First-principles data

HSE06 gives a neutral Ca-on-Pt antisite (4-fold site) in Ca2Pt3CuAl4 in P-4m2 (30-atom cell, from the pure elements) (remark: doubtful: it includes the strain energy of another functional's geometry) an E_form of 4.08 eV. MACE-MPA-0 (machine-learned potential) gives Al_{Ga}^{0} (site 3 of 4) in ordered Ga0.5Al0.5P in P3m1, no. 156 (relative to the pure elements, supercell of 48 atoms) an E_form of -0.38 eV. r2SCAN predicts that V_{N}^{0} (next to 3 Ta and 3 W) in TaW2CN2 in P3m1, no. 156 (relative to the pure elements, supercell of 24 atoms) has an E_form of 2.83 eV. HSE06 predicts that V_{Ge}^{0} (site 1 of 5) in ordered Ge2.5Si2.5C in P1, no. 1 (relative to the pure elements, supercell of 48 atoms) (remark: doubtful: it includes the strain energy of another functional's geometry) has an E_form of 0.39 eV. PBEsol gives a neutral H interstitial in LaRh2P2 in P3221 (30-atom cell, from the pure elements) an E_form of 0.41 eV. r2SCAN+D3(BJ)-ATM predicts that V_{Sr}^{0} (site 2 of 2) in ordered Sr0.8Ca0.2Te in I4/mmm, no. 139 (relative to the pure elements, supercell of 30 atoms) (remark: doubtful: it includes the strain energy of another functional's geometry) has an E_form of 6.50 eV. LDA gives a neutral Zr-on-Ge antisite in Zr5Ge3N in P63/mcm (36-atom cell, from the pure elements) (remark: doubtful: it includes the strain energy of another functional's geometry) an E_form of 3.11 eV. optPBE-vdW gives V_{Hf}^{0} (next to 9 Ag and 1 Pd) in Hf2PdAg3 in P4mm, no. 99 (relative to the pure elements, supercell of 24 atoms) an E_form of 1.24 eV.